amorphous In-Zn-O with In:Zn = 1:5, O atom (neighbours Zn at 1.88 Å (which has 4 O), Zn at 1.93 Å (4 O), In at 2.07 Å (5 O); 3.32 Å from the defect) at an O vacancy (charge 0; the missing O was bonded to 3 In; nearest metals In at 1.8 Å, In at 1.9 Å, In at 2.3 Å, Zn at 3.1 Å and Zn at 3.2 Å), convolved with a 1 eV broadening function, energies calibrated on the observed peak of ZnO | r2SCAN with a full core hole (remark: such values missed their lab check; a learned potential made the glass) | peak energy of the O K-edge absorption (5th of 5 peaks): 546.9 eV